{"formula": "a-InGaZnO4 at a low density of 4.75 g/cm³", "case": "O atom (bonded to 1 In and 2 Zn at 1.91 to 2.06 Å), defect-free, melt-quenched sample 5", "xc": "HSE06 on r²SCAN geometries", "remark": "such values missed their lab check; a learned potential made the glass", "¹⁷O QCC (C_Q) [MHz]": 5.45}
{"formula": "monoclinic (P21/c) Hf0.5Zr0.5O2 with Nd on 12.5% of the cation sites and compensating vacancies on 3.12% of the O sites", "case": "stress-free, one quasi-random Hf14Zr14Nd4O62 cell", "xc": "DFT-LDA", "remark": "not checked against measurements", "shortest edge length of the pseudo-cubic unit cell [Å]": 5.133, "middle pseudocubic lattice parameter [Å]": 5.199, "largest pseudocubic lattice parameter [Å]": 5.269}
{"formula": "electron-induced ion-pair dissociation of gaseous Co(SiCl3)(CO) into CO⁺ and Co(SiCl3)⁻", "xc": "r²SCAN-D4//ωB97X-D3(BJ)", "remark": "not checked against measurements; a ground state's spin is unsure", "minimum energy thermochemically required for the reaction at 0 K [eV]": 13.88}
{"formula": "amorphous phase of In-Ga-Zn-O with 10:1:1 cation stoichiometry", "case": "O atom (neighbours In at 2.11 Å (which has 3 O), In at 2.19 Å (6 O), In at 2.21 Å (6 O), In at 2.33 Å (6 O); 3.4 Å from the defect) at an O vacancy (charge +1; the missing O was bonded to 3 In and 1 Zn; nearest metals In at 2.2 Å, In at 2.2 Å, Zn at 2.7 Å, In at 2.8 Å and Zn at 3.7 Å)", "xc": "LAK on r²SCAN geometries", "remark": "a learned potential made the glass; this form is never the stable one in HSE06", "atomic s spin population ρs in the PAW sphere [electrons]": 0.004, "on-site p spin magnetisation within the PAW radius [electrons]": 0.054}
{"formula": "AsGa", "case": "P in an interstitial position (P_i), charge state +1, free-carrier scattering neglected", "xc": "PBEsol (partly with r²SCAN force constants) + T-matrix and Boltzmann transport", "remark": "the same calculation in r2SCAN missed its lab check on dopants that give free carriers; the defect's scattering is probably a little low; from a small supercell, whose images affect the defect strongly", "n_defect for a 10% reduction in κL at room temperature [cm⁻³]": 2.8e+18, "n_defect for a 50% reduction in κL at room temperature [cm⁻³]": 5e+19}
{"formula": "bond cleavage in isolated IrH(PF3)2⁻ giving IrH(PF3) + PF3⁻", "xc": "ωB97M-V//ωB97X-D3(BJ)", "remark": "not checked against measurements", "fragmentation energy at 0 K [eV]": 4.42}
{"formula": "normal In-O bond near the interface of amorphous Al2O3 on bixbyite In2O3(001)", "case": "0.6 Å into the bixbyite In2O3 from interface 2, total charge 0, reaction: In-O + H2O → In-OH + H-O", "xc": "HSE06 + transition-state theory with a kT/h prefactor", "remark": "one path at one site in one model; the reactants have a lower arrangement; not checked against measurements", "log10 kf (kf in s⁻¹, ZPE-corrected) at 125 °C": 6.0, "log10 kf (kf in s⁻¹, ZPE-corrected) at 400 °C": 9.1}
{"formula": "2H-Se2W", "case": "Pd in an interstitial position (Pd_i)", "xc": "HSE06 hybrid DFT", "remark": "a lower state may be missing; a further charge may be stable; this method missed its lab check", "only stable charge state q [e]": 0.00}